Task: estimate the r²SCAN with semicore states result for an O atom (bonded to 1 In, 1 Ga and 1 Zn at 1.86 to 2.07 Å) in amorphous InGaZnO_x (In/Ga/Zn molar ratio 1/3/2) (pristine, quenched model 3) (remark: such values missed their lab check; a learned potential made the glass).
Answer: ¹⁷O quadrupolar coupling constant C_Q 5.97 MHz

Task: estimate the LAK on r²SCAN geometries result for an O atom (bonded to 2 In and 1 Ga; 2.41 Å from the defect) at interstitial H (charge +1; as a hydroxyl; nearest metals In at 2.6 Å, In at 2.7 Å, In at 2.7 Å, Ga at 2.9 Å and In at 3.0 Å) in amorphous InGaZnO_x (In/Ga/Zn molar ratio 10/1/1) (remark: such values missed their lab check; a learned potential made the glass; the sign means little, as η is near 1).
Answer: ¹⁷O quadrupolar coupling constant C_Q 3.58 MHz

Task: estimate the r²SCAN with semicore states result for an O atom (bonded to 1 In, 1 Ga and 1 Zn at 1.82 to 2.05 Å) in reduced-density amorphous InGaZnO4 (ρ = 5.53 g cm⁻³) (pristine, quenched model 2) (remark: such values missed their lab check; a learned potential made the glass).
Answer: ¹⁷O quadrupolar coupling constant C_Q 4.62 MHz

Task: estimate the HSE06 on r²SCAN geometries result for an O atom (bonded to 1 In, 2 Ga and 1 Zn; 2.92 Å from the defect) at an O vacancy (charge 0; the missing O was bonded to 3 Ga; nearest metals Ga at 1.5 Å, Ga at 1.7 Å, Ga at 2.6 Å, Ga at 3.4 Å and Zn at 3.4 Å) in amorphous In-Ga-Zn oxide (In:Ga:Zn = 1:2:1) (remark: such values missed their lab check; a learned potential made the glass).
Answer: ¹⁷O quadrupolar coupling constant C_Q -2.15 MHz

Q: What does r2SCAN meta-GGA give for an O atom (bonded to 2 Ga and 1 Zn; 3.70 Å from the defect) at an O vacancy holding one H (charge -1; as H on metal; the missing O was bonded to 2 Ga and 2 Zn; nearest metals Ga at 1.4 Å, Ga at 1.7 Å, Ga at 2.1 Å, Ga at 3.0 Å and Ga at 3.6 Å) in a-GaZnO (Ga:Zn = 5:1) (remark: such values missed their lab check; a learned potential made the glass; metals trap two of the electrons, and in HSE06 such forms are almost never as stable as charge +1)?
A: The ¹⁷O quadrupolar coupling constant C_Q is 5.80 MHz and the ηQ is 0.48.

Task: estimate the r2SCAN meta-GGA result for an O atom (bonded to 1 In and 2 Zn at 1.92 to 2.02 Å) in amorphous InGaZnO_x (In/Ga/Zn molar ratio 1/1/2) (pristine, quenched model 5) (remark: such values missed their lab check; a learned potential made the glass).
Answer: ¹⁷O quadrupolar coupling constant C_Q 4.00 MHz and ηQ 0.47

Task: estimate the r2SCAN meta-GGA result for an O atom (bonded to 2 In and 1 Ga at 1.82 to 2.13 Å) in amorphous In-Ga-Zn oxide (In:Ga:Zn = 5:1:3) (defect-free, quenched sample 4) (remark: such values missed their lab check; a learned potential made the glass).
Answer: ¹⁷O quadrupolar coupling constant C_Q 5.49 MHz and ηQ 0.48

Q: What does LAK on r²SCAN geometries give for an O atom (bonded to 2 Ga and 1 Zn; 3.30 Å from the defect) at interstitial H (charge +1; as a hydroxyl; nearest metals Ga at 2.4 Å, Zn at 2.4 Å, Zn at 2.6 Å, Ga at 3.2 Å and Zn at 3.4 Å) in amorphous In-Ga-Zn oxide (In:Ga:Zn = 1:3:6) (remark: such values missed their lab check; a learned potential made the glass)?
A: The ¹⁷O quadrupolar coupling constant C_Q is 4.98 MHz.

Q: What does LAK on r²SCAN geometries give for an O atom (bonded to 1 In and 2 Ga at 1.82 to 2.13 Å) in amorphous In-Ga-Zn oxide (In:Ga:Zn = 2:1:1) (defect-free, quenched sample 1) (remark: such values missed their lab check; a learned potential made the glass)?
A: The ¹⁷O quadrupolar coupling constant C_Q is 3.31 MHz.

Q: What does r2SCAN meta-GGA give for an O atom (bonded to 1 In and 3 Zn at 1.96 to 2.18 Å) in amorphous In-Ga-Zn oxide (In:Ga:Zn = 2:1:3) (defect-free, quenched sample 2) (remark: such values missed their lab check; a learned potential made the glass)?
A: The ¹⁷O quadrupolar coupling constant C_Q is -3.13 MHz and the ηQ is 0.79.

Task: estimate the LAK on r²SCAN geometries result for an O atom (bonded to 4 In at 2.10 to 2.23 Å) (the higher in coupling of 2 such) in amorphous In2O3 (defect-free, quenched sample 2) (remark: such values missed their lab check; a learned potential made the glass).
Answer: ¹⁷O quadrupolar coupling constant C_Q 2.20 MHz

Task: estimate the r2SCAN meta-GGA result for an O atom (bonded to 1 In and 3 Zn; 3.45 Å from the defect) at an O vacancy (charge 0; the missing O was bonded to 2 In and 2 Zn; nearest metals Zn at 1.5 Å, In at 1.9 Å, In at 2.4 Å, Zn at 2.6 Å and Zn at 3.0 Å) in a-InZnO (In:Zn = 1:3) (remark: such values missed their lab check; a learned potential made the glass; it may ionize in a larger cell; includes a lasting rearrangement of the glass).
Answer: ¹⁷O quadrupolar coupling constant C_Q 2.14 MHz and ηQ 0.35

Q: What does LAK on r²SCAN geometries give for an O atom (bonded to 4 In; 2.60 Å from the defect) at an O vacancy holding one H (charge +1; as H on metal; the missing O was bonded to 3 In and 1 Zn; nearest metals Zn at 2.2 Å, In at 2.2 Å, In at 2.3 Å, In at 2.3 Å and Zn at 3.4 Å) in amorphous In-Zn oxide (In:Zn = 2:1) (remark: such values missed their lab check; a learned potential made the glass)?
A: The ¹⁷O quadrupolar coupling constant C_Q is 3.29 MHz.

Q: What does HSE06 on r²SCAN geometries give for an O atom (bonded to 2 In and 2 Zn; 3.62 Å from the defect) at interstitial H (charge +1; as a hydroxyl; nearest metals In at 2.4 Å, Zn at 2.5 Å, In at 2.6 Å, Zn at 2.9 Å and In at 3.2 Å) in a-InZnO (In:Zn = 5:1) (remark: such values missed their lab check; a learned potential made the glass)?
A: The ¹⁷O quadrupolar coupling constant C_Q is 1.25 MHz.

Task: estimate the r²SCAN with semicore states result for an O atom (bonded to 1 In and 2 Ga at 1.85 to 2.14 Å) in amorphous InGaZnO_x (In/Ga/Zn molar ratio 2/2/1) (pristine, quenched model 8) (remark: such values missed their lab check; a learned potential made the glass).
Answer: ¹⁷O quadrupolar coupling constant C_Q 5.23 MHz

Task: estimate the HSE06 on r²SCAN geometries result for an O atom (bonded to 3 In and 1 Ga; 3.34 Å from the defect) at an O vacancy holding one H (charge +1; as H on metal; the missing O was bonded to 3 In and 1 Zn; nearest metals In at 2.1 Å, In at 2.3 Å, Zn at 2.4 Å, In at 2.7 Å and Zn at 3.1 Å) in amorphous In-Ga-Zn oxide (In:Ga:Zn = 4:2:3) (remark: such values missed their lab check; a learned potential made the glass).
Answer: ¹⁷O quadrupolar coupling constant C_Q 3.40 MHz

Q: What does r2SCAN meta-GGA give for an O atom (bonded to 3 In and 1 Ga at 1.93 to 2.31 Å) in amorphous In-Ga-Zn oxide (In:Ga:Zn = 3:1:2) (defect-free, quenched sample 5) (remark: such values missed their lab check; a learned potential made the glass)?
A: The ¹⁷O quadrupolar coupling constant C_Q is -2.61 MHz and the ηQ is 0.57.

Q: What does r2SCAN meta-GGA give for an O atom (bonded to 2 Ga and 1 Zn; to 1 In, 1 Ga and 1 Zn without the defect; 3.64 Å from the defect) at an O vacancy (charge 0; the missing O was bonded to 1 In and 3 Ga; nearest metals In at 1.8 Å, Ga at 2.0 Å, Ga at 2.3 Å, Ga at 2.3 Å and Zn at 3.5 Å) in amorphous InGaZnO_x (In/Ga/Zn molar ratio 2/3/1) (remark: such values missed their lab check; a learned potential made the glass)?
A: The ¹⁷O quadrupolar coupling constant C_Q is 5.02 MHz and the ηQ is 0.89.

Task: estimate the HSE06 on r²SCAN geometries result for an O atom (bonded to 2 In and 1 Ga at 1.99 to 2.12 Å) in amorphous InGaZnO_x (In/Ga/Zn molar ratio 4/1/1) (pristine, quenched model 1) (remark: such values missed their lab check; a learned potential made the glass).
Answer: ¹⁷O quadrupolar coupling constant C_Q 4.09 MHz

Q: What does LAK on r²SCAN geometries give for an O atom (bonded to 1 In and 2 Ga; 2.71 Å from the defect) at an O vacancy (charge 0; the missing O was bonded to 2 In and 2 Ga; nearest metals Ga at 1.5 Å, In at 1.9 Å, In at 2.3 Å, Ga at 2.5 Å and Ga at 3.4 Å) in a-InGaO (In:Ga = 1:2) (remark: such values missed their lab check; a learned potential made the glass)?
A: The ¹⁷O quadrupolar coupling constant C_Q is 5.48 MHz.

Task: estimate the HSE06 on r²SCAN geometries result for an O atom (bonded to 3 Ga; 3.38 Å from the defect) at interstitial H (charge +1; as a hydroxyl; nearest metals In at 2.4 Å, Ga at 2.6 Å, In at 2.7 Å, In at 2.9 Å and Ga at 3.2 Å) in a-InGaO (In:Ga = 3:1) (remark: such values missed their lab check; a learned potential made the glass).
Answer: ¹⁷O quadrupolar coupling constant C_Q 3.44 MHz

Task: estimate the r2SCAN meta-GGA result for an O atom (bonded to 2 In, 1 Ga and 1 Zn; 3.13 Å from the defect) at interstitial H (charge -1; as a hydroxyl; nearest metals Zn at 2.4 Å, Zn at 2.5 Å, In at 2.6 Å, In at 2.6 Å and In at 3.1 Å) in amorphous InGaZnO_x (In/Ga/Zn molar ratio 5/1/6) (remark: such values missed their lab check; a learned potential made the glass; it may ionize in a larger cell; metals trap two of the electrons, and in HSE06 such forms are almost never as stable as charge +1; includes a lasting rearrangement of the glass).
Answer: ¹⁷O quadrupolar coupling constant C_Q 2.33 MHz and ηQ 0.86